DFT results

Q: What does an independent-particle absorption spectrum (r2SCAN, shifted to HSE06's gap) give for SbOBr in P21/m (remark: by direct transitions alone, 0.16 eV above the indirect gap)?
A: The photon energy at which absorption reaches 1 per μm is 2.89 eV.